First-principles data

Q: What does RPBE give for a single Ti adatom on Pd(111) (remark: the same calculation in r2SCAN+rVV10 missed its lab check on barriers; the program warned about an electronic state; the slab's magnetism may be an artefact)?
A: The Ed (hopping, easiest direction) is 0.127 eV.

Task: estimate the r2SCAN+rVV10 result for one Ta adatom on strained Cu(100) (εxx = εyy = +1.5%) (remark: not checked against measurements; functionals disagree on its spin).
Answer: Ed (hopping, easiest direction) 0.721 eV and exchange diffusion barrier with a surface atom 0.402 eV

Q: What does RPBE give for a single V adatom on Ru(0001), with a full layer of H in fcc hollows (remark: the same calculation in r2SCAN+rVV10 missed its lab check on barriers)?
A: The Ed (hopping, easiest direction) is 0.711 eV.

Task: estimate the PBEsol result for an individual Zr atom on the (100) surface of Au (remark: the same calculation in r2SCAN+rVV10 missed its lab check on barriers; the adatom is metastable, as it's lower once it enters or rearranges the surface).
Answer: Ed (hopping, easiest direction) 1.401 eV and exchange diffusion barrier with a surface atom 0.087 eV

Q: What does PBEsol give for a single W adatom on Ta(110) with Pt in a quarter of its top layer (remark: not checked against measurements; the added element's arrangement is assumed)?
A: The Ed (hopping, easiest direction) is 1.673 eV and the exchange diffusion barrier with a surface atom is 1.213 eV.

Task: estimate the RPBE result for an individual In atom on the (110) surface of Al (remark: the same calculation in r2SCAN+rVV10 missed its lab check on barriers).
Answer: Ed (hopping, easiest direction) 0.341 eV, second-lowest directional hopping barrier for surface diffusion 0.517 eV and exchange diffusion barrier with a surface atom 0.543 eV

Task: estimate the rev-vdW-DF2 result for a single tantalum adatom on a bare TiC(100) surface (remark: the same calculation in r2SCAN+rVV10 missed its lab check on barriers).
Answer: Ed (hopping, easiest direction) 1.037 eV

Task: estimate the RPBE result for an individual Y atom on the (111) surface of Ni (remark: the same calculation in r2SCAN+rVV10 missed its lab check on barriers).
Answer: Ed (hopping, easiest direction) 0.062 eV

Q: What does r2SCAN+rVV10 give for an individual Nb atom on the (100) surface of Pt (remark: this method missed its lab check on barriers; the adatom is metastable, as it's lower once it enters or rearranges the surface)?
A: The Ed (hopping, easiest direction) is 1.901 eV and the exchange diffusion barrier with a surface atom is 0.280 eV.

Task: estimate the RPBE result for an isolated Au adatom on Mo(110) under 1.5% biaxial compressive strain (remark: not checked against measurements).
Answer: Ed (hopping, easiest direction) 0.168 eV

Q: What does RPBE give for a single Mn adatom on Ir(111) under 1.5% of biaxial tension (remark: not checked against measurements)?
A: The Ed (hopping, easiest direction) is 0.197 eV.

Q: What does PBEsol give for the C monomer on monolayer MoSe2 (remark: the same calculation in r2SCAN+rVV10 missed its lab check on barriers; the adatom is metastable, as it's lower once it enters or rearranges the surface; it may sink or react before it hops)?
A: The Ed (hopping, easiest direction) is 2.084 eV.